Simulation summary

Calculations on Ca$_{2}$InRhO$_{6}$ (P2$_{1}$/c) with HSE06 hybrid DFT yield a computed smallest direct band-gap energy E$_{g}$,dir of 1.41 eV.

Calculations on LiTiSi$_{2}$O$_{6}$ (C2/c) with r2SCAN+U yield a saturation magnetic polarisation J$_{s}$ of 0.11 T.